Calculated properties

Au2RbCsTe2Se4 (C2), under uniaxial strain of +0.5% in the [100] direction
functional: r²SCAN
remark: without LO-TO splitting
highest zone-center phonon: 231 cm⁻¹

AgPtW (P4/nmm), biaxially strained by +2.4% in the (001) plane
functional: PET-OMat-S (machine-learned potential)
remark: without LO-TO splitting
highest zone-center phonon: 197 cm⁻¹

ZrAgZn4 (F-43m)
functional: MACE-MPA-0 (machine-learned potential)
remark: without LO-TO splitting
highest zone-center phonon: 245 cm⁻¹

PdLaSi (I41md), under uniaxial strain of +2.25% in the [110] direction
functional: r²SCAN
remark: without LO-TO splitting
highest zone-center phonon: 303 cm⁻¹

CuLaAs (P63/mmc)
functional: r²SCAN
remark: without LO-TO splitting
highest zone-center phonon: 234 cm⁻¹

wurtzite magnesium selenide, +1.5% (11-20) biaxial strain, out-of-plane dimension fixed
functional: r²SCAN
remark: without LO-TO splitting
highest zone-center phonon: 286 cm⁻¹

Zr3Te2Se (R32)
functional: optB88-vdW
remark: without LO-TO splitting
highest zone-center phonon: 225 cm⁻¹

HgSnS2 (P3m1)
functional: GGA-PBEsol
remark: without LO-TO splitting
highest zone-center phonon: 342 cm⁻¹